First-principles data

When an ordered monolayer of the amine C4H11N (R-NH2 → RNH2*, R = butyl) on bare Ni(111) surface (3.85 molecules per nm², 1 per cell) is calculated with r²SCAN+rVV10 on rev-vdW-DF2 geometries (remark: not checked against measurements; uncertain by about 0.2 μB), the change in the ferromagnetic slab's spin moment on coating is -0.3 μB per molecule.
When an ordered monolayer of the thiol C6H5F9S (R-SH → RS* + ½ H2, R = 1H,1H,2H,2H-perfluorohexyl) on bare Co(0001) surface (2.72 molecules per nm², 1 per cell) is calculated with rev-vdW-DF2 (remark: not checked against measurements; uncertain by about 0.2 μB), the change in the ferromagnetic slab's spin moment on coating is -0.7 μB per molecule.